DFT results

Within r2SCAN, ordered Hf0.25Zr0.25Ti0.5GeSi [C222] is found to have a formation enthalpy of -0.44 eV/atom.
The (010) surface of AuBiO3 [Ama2] (t_film = 13.2 Å) was studied in LDA, where its ionization potential equals 5.68 eV.
Within PBE, Si2GeO6 [C222] (remark: doubtful: the cell and its end members may not have kept one structure) is found to have a mixing enthalpy with respect to P6222 SiO2 and P6222 GeO2 of 3.443 meV per atom.
HfTiGa2As2 [C2] was studied in r2SCAN, where its mean density of states in a window of roughly ±0.2 eV centred on EF equals 0.294 states/eV per atom.